First-principles data

Task: estimate the GAM result for LaScNi4In2 in P-6m2.
Answer: DOS within ~0.2 eV of E<sub>F</sub> 0.839 states/eV per atom

Task: estimate the OFR2 result for V4CrMo3 in Fmmm.
Answer: DOS within ~0.2 eV of E<sub>F</sub> 0.958 states/eV per atom

Task: estimate the WC result for PtTa in P4/mmm.
Answer: DOS within ~0.2 eV of E<sub>F</sub> 0.565 states/eV per atom, mean magnitude of the group velocity on the Fermi surface 6.282 10⁵ m/s, Voigt–Reuss–Hill shear modulus 125.3 GPa, Young's modulus (Voigt–Reuss–Hill average) 327.1 GPa, elastic modulus C<sub>11</sub> 505.8 GPa and elastic modulus C<sub>12</sub> 118.1 GPa

Task: estimate the BEEF-vdW result for Ru<sub>5</sub>NiTi in P4/mmm.
Answer: DOS within ~0.2 eV of E<sub>F</sub> 1.348 states/eV per atom

Q: What does HSE06 give for AgLaBaO<sub>4</sub> in I4mm?
A: The DOS within ~0.2 eV of E<sub>F</sub> is 0.232 states/eV per atom.

Q: What does PBEsol give for Zn<sub>2</sub>IrMg in P4/mmm?
A: The DOS within ~0.2 eV of E<sub>F</sub> is 0.409 states/eV per atom, the mean magnitude of the group velocity on the Fermi surface is 6.629 10⁵ m/s, the Voigt–Reuss–Hill shear modulus is 55.86 GPa, the Young's modulus (Voigt–Reuss–Hill average) is 147.2 GPa, the elastic modulus C<sub>11</sub> is 177.6 GPa and the elastic modulus C<sub>12</sub> is 111.6 GPa.

Task: estimate the SCAN result for CuTaTi in P4/nmm.
Answer: DOS within ~0.2 eV of E<sub>F</sub> 0.895 states/eV per atom

Task: estimate the AM05 result for β-GaCo (at 9 GPa).
Answer: DOS within ~0.2 eV of E<sub>F</sub> 0.673 states/eV per atom and mean magnitude of the group velocity on the Fermi surface 2.765 10⁵ m/s